Calculated properties

## ordered InAs$_{0.2}$Sb$_{0.8}$ (100) (#82), 5.1 Å thin film
r2SCAN+D4 results
electron affinity: 4.10 eV

## GaAl2BN4 (I-4), (100) surface, 10.6 Å film
r2SCAN+D3(BJ)-ATM results
remark: doubtful: a missing or small moment may come from starting with too little spin, or none
electron affinity: 5.89 eV

## KAuO2 (Cmcm), (100) surface, 10.8 Å film
TASK results
electron affinity: 2.06 eV

## strontium ruthenium hydride Sr$_2$RuH$_6$ (#225), (110)-oriented surface, 10.6 Å thin film
LDA results
electron affinity: 2.02 eV

## CuAsSe2, (100) film, about 8 Å thick (on the ordered crystal's own axes), with P for the outermost As
HSE06 results
electron affinity: 4.67 eV

## HgCd$_3$S$_2$Se$_2$ (11$\bar{2}$0) (#160), 4.2 Å thin film
r2SCAN results
electron affinity: 3.89 eV

## lead iodide PbI$_2$ (#156), 2D sheet, N = 4 layers
LDA results
electron affinity: 4.24 eV

## HfBa$_2$OS$_3$ (010) (#71), 12.4 Å thin film
r2SCAN+D3(BJ) results
electron affinity: 2.64 eV

## Al$_{3}$GaInAs$_{5}$(0 1 0) surface (Cm), 8.1 Å thick film
PBEsol results
electron affinity: 4.17 eV

## PdGeSe$_4$ (#10), 2D sheet, N = 2 layers
HSE06+D3(BJ) results
electron affinity: 5.38 eV

## HfCu$_2$Se$_2$Te (110) (#12), 11.5 Å thin film
r2SCAN+rVV10 results
electron affinity: 4.42 eV

## ordered Mg$_{0.4}$Zn$_{0.6}$Se (100) (#119), 6.1 Å thin film
HISS results
electron affinity: 3.29 eV

## ordered Mg$_{0.5}$Hg$_{0.5}$I (11$\bar{2}$0) (#166), 8.2 Å thin film
r2SCAN results
remark: doubtful: the cells may differ in a second way, such as a distortion that only some of them made, so their differences needn't come from the stated change
electron affinity: 2.82 eV

## ScAcTeO$_6$ (11$\bar{2}$0) (#149), 10.7 Å thin film
EV93 results
electron affinity: 3.28 eV

## IrAsTe, (010) slab, slab thickness of about 12 Å
r2SCAN results
electron affinity: 4.43 eV

## lanthanum bismuth oxide LaBiO$_4$ (#15), (001)-oriented surface, 4.1 Å thin film
BLYP results
electron affinity: 4.32 eV